Computed values

r²SCAN+rVV10 gives a single Cu adatom on graphene under 3% of biaxial tension a nearest-neighbor C distance at the lowest-energy site of 2.11 Å, a z$_{ad}$ − z$_{top}$(clean) at the lowest-energy site of 2.03 Å, an atoms-in-molecules (AIM) charge at the lowest-energy site of 0.19 e and an abs(m$_s$) of the adatom from Hirshfeld partitioning, lowest-energy adsorption site of 0.69 μ_B.